First-principles data

| Formula | Symmetry | Case | Functional | Remark | Formation energy [eV per atom] |
|---|---|---|---|---|---|
| TaGaP | P-62m | - | r2SCAN | doubtful: it includes the strain energy of another functional's geometry | -0.2 |
| Zr$_{2}$S$_{2}$SeTe | Pm | freestanding sheet, 1 layer thick | PET-MAD-S 1.6 (machine-learned potential) | doubtful: it includes the strain energy of another functional's geometry | -1.5 |
| SnMo$_{2}$TiS$_{8}$ | C2/m | - | PBE | - | -0.7 |
| Sn2ZnO3 | P21/m | sheet, 1 layer | SevenNet-l3i5 (machine-learned potential) | doubtful: it includes the strain energy of another functional's geometry | -1.2 |
| NbTaTi$_{2}$O$_{8}$ | C222 | - | MACE-MPA-0 (machine-learned potential) | - | -3.0 |
| CdGeBi$_{2}$ | P$\bar{4}$m2 | - | PBE | - | 0.2 |
| gamma-GeSi$_{2}$N$_{4}$ | - | - | SCAN | - | -0.9 |
| HfNbAlC | P-3m1 | - | PBE | - | -0.6 |
| ScSbGa2YN5 | Imm2 | - | PBEsol | - | -0.6 |
| Al4P3Sb | Pmm2 | - | PET-OMAD-S (machine-learned potential) | - | -0.4 |
| Hf$_{4}$Zn$_{3}$SnO$_{12}$ | Im$\bar{3}$ | - | PBE | doubtful: it includes the strain energy of another functional's geometry | -2.6 |
| NaRbF$_{2}$ | P4/mmm | - | LDA | doubtful: it includes the strain energy of another functional's geometry | -2.7 |
| Si3GeO8 | Immm | - | PBE | doubtful: it includes the strain energy of another functional's geometry | -2.2 |
| defect chalcopyrite Ga$_{2}$CdTe$_{4}$ | I$\bar{4}$ | - | PBEsol | - | -0.3 |
| InGa3PSb3 | Cm | - | MACE-MPA-0 (machine-learned potential) | - | -0.2 |
| HfSiSe | P4/nmm | - | r2SCAN | - | -1.1 |